Computed values

Task: estimate the DFT-r2SCAN result for monoclinic Ba3Pd3Zn3Ga2Si (space group Cm, monoclinic) (remark: doubtful).
Answer: mixing enthalpy with respect to R3m BaPdZnGa and R3m BaPdZnSi 4.053 meV atom⁻¹